Computed values

Compound	Space group	Case	Theory	Result	lab value
B-type scandia	-	selenium substitutional on oxygen (site 3 of 5), 1 in 27	hybrid DFT (HSE06)	computed maximum bandgap in the neighbourhood of the Fermi energy 3.921 eV; computed HOMO-LUMO gap 3.921 eV	undoped Sc2O3 (bixbyite, Ia-3): band gap 6.3 eV
MgLuAlO$_4$	R3m, no. 160	-	HISS	computed maximum bandgap in the neighbourhood of the Fermi energy 6.551 eV; computed HOMO-LUMO gap 6.551 eV	-
scheelite hafnium germanate	-	lead substitutional on germanium, 1 in 4	HISS	computed maximum bandgap in the neighbourhood of the Fermi energy 5.458 eV; computed HOMO-LUMO gap 5.458 eV	-
CdI2-type silicon disulfide	P-3m1, no. 164	manganese substitutional on silicon, 1 in 9	TASK	computed maximum bandgap in the neighbourhood of the Fermi energy 1.418 eV; computed HOMO-LUMO gap 1.418 eV	-
Sr$_3$Ga$_2$As$_4$	C2/c, no. 15	neutral gallium vacancy, 36-atom cell	GW (G₀W₀@r²SCAN)	computed maximum bandgap in the neighbourhood of the Fermi energy 0.635 eV	-
Cd$_2$Zn$_2$S$_3$Se	Fmm2, no. 42	tellurium substitutional on sulfur (site 2 of 2), 1 in 12	DFT (r2SCAN)	computed maximum bandgap in the neighbourhood of the Fermi energy 1.403 eV; computed HOMO-LUMO gap 1.403 eV	-
Na3TeH	Pm-3m	-	HSEsol	computed maximum bandgap in the neighbourhood of the Fermi energy 3.438 eV; computed HOMO-LUMO gap 3.438 eV	-
Ag$_2$CdSnS$_2$Se$_2$	C2, no. 5	iodine substitutional on selenium, 1 in 8	hybrid DFT (HSE06)	computed maximum bandgap in the neighbourhood of the Fermi energy 0.647 eV; computed HOMO-LUMO gap 0.000 eV	-